Calculated properties

compound; space group; functional; polycrystalline shear modulus in the Voigt-Reuss-Hill approximation [GPa]; VRH Young's modulus [GPa]; single-crystal elastic constant C11 [GPa]; single-crystal elastic constant C12 [GPa]; single-crystal elastic constant C13 [GPa]; single-crystal elastic constant C33 [GPa]
ZnMoPt₆; P4/mmm, No. 123; PET-OMAD-S (machine-learned potential); 95.99; 255.5; 349.2; 202.7; 205.1; 341.0
Sr2FeO2F2; I4/mmm; MACE-MPA-0 (machine-learned potential); 39.90; 102.7; 143.4; 88.00; 35.64; 128.2